Calculated properties

orthorhombic InK3P2 (Ibam, No. 72); r2SCAN+rVV10; calculated Kane parameter E_p for the transition across the lowest direct bandgap: 0.00 eV
CsAu3Te2 (P-3m1); r2SCAN+rVV10; calculated Kane parameter E_p for the transition across the lowest direct bandgap: 1.10 eV
orthorhombic Au5Na3K2H15 (Fmmm, No. 69); r²SCAN; calculated Kane parameter E_p for the transition across the lowest direct bandgap: 5.82 eV
delafossite TaCuN2; r2SCAN+rVV10; calculated Kane parameter E_p for the transition across the lowest direct bandgap: 1.74 eV
orthorhombic ZnCaK4Te4 (I222, No. 23); r²SCAN; calculated Kane parameter E_p for the transition across the lowest direct bandgap: 4.77 eV
Ba3NbAs3O (Pnma); r2SCAN+rVV10; calculated Kane parameter E_p for the transition across the lowest direct bandgap: 0.04 eV
rhombohedral TiAlO3I (R-3, No. 148); r²SCAN; calculated Kane parameter E_p for the transition across the lowest direct bandgap: 0.08 eV
orthorhombic CuCsO (Cmcm, No. 63); r²SCAN; calculated Kane parameter E_p for the transition across the lowest direct bandgap: 0.70 eV
tetragonal Nb2O5 (I41/amd, No. 141), gap: G0W0, wavelength: 589, thickness: 500; r²SCAN; calculated Kane parameter E_p for the transition across the lowest direct bandgap: 0.00 eV
anti-Ruddlesden–Popper Ba4As2O (I4/mmm, No. 139); r²SCAN; calculated Kane parameter E_p for the transition across the lowest direct bandgap: 2.31 eV
MgBe2N2 (P-3m1); r²SCAN; calculated Kane parameter E_p for the transition across the lowest direct bandgap: 6.38 eV
orthorhombic VMg2N3 (Cmc21, No. 36); r²SCAN; calculated Kane parameter E_p for the transition across the lowest direct bandgap: 0.30 eV
Li8Ta2O5F4 (P2/m); r2SCAN+rVV10; calculated Kane parameter E_p for the transition across the lowest direct bandgap: 1.46 eV
orthorhombic Zn2Rb2O3 (Pbam, No. 55), gap: HSE06, wavelength: 589, thickness: 500; r²SCAN; calculated Kane parameter E_p for the transition across the lowest direct bandgap: 1.09 eV
monoclinic Cs2Si2Se5 (C2/c, No. 15); r2SCAN+rVV10; calculated Kane parameter E_p for the transition across the lowest direct bandgap: 0.00 eV
monoclinic KSbBr4 (C2/c, No. 15); r2SCAN+rVV10; calculated Kane parameter E_p for the transition across the lowest direct bandgap: 1.41 eV
orthorhombic Cu3PSe4 (Pmn21, No. 31); r2SCAN+rVV10; calculated Kane parameter E_p for the transition across the lowest direct bandgap: 1.36 eV
orthorhombic Ta2MgO3N2 (Cmcm, No. 63); r²SCAN; calculated Kane parameter E_p for the transition across the lowest direct bandgap: 1.06 eV
orthorhombic ZrNa4Te4 (Pnma, No. 62); r2SCAN+rVV10; calculated Kane parameter E_p for the transition across the lowest direct bandgap: 0.00 eV
tetragonal SnInLiSe4 (I-4, No. 82); r2SCAN+rVV10; calculated Kane parameter E_p for the transition across the lowest direct bandgap: 2.64 eV; calculated absorption onset relative to the band gap: 0.05 eV
tetragonal Ga3Cs (I-4m2, No. 119); r²SCAN; calculated Kane parameter E_p for the transition across the lowest direct bandgap: 2.45 eV; calculated absorption onset relative to the band gap: 0.24 eV
rhombohedral ZnK4P2 (R-3m, No. 166); r2SCAN+rVV10; calculated Kane parameter E_p for the transition across the lowest direct bandgap: 0.00 eV